Computed values

## θ-TaN (P-6m2), P substituting for N, 1 in 18
GGA-PBEsol results
density of states within about 0.4 eV of the Fermi level: 0.067 states/eV per atom

## CoPtNi6 (P-6m2)
HSE results
remark: doubtful: the cells may be in different spin or electronic states, so their differences needn't come from the stated change
density of states within about 0.4 eV of the Fermi level: 0.371 states/eV per atom
spin polarisation near the Fermi level: -39.85 %
largest spin moment on one atom: 2.314 μB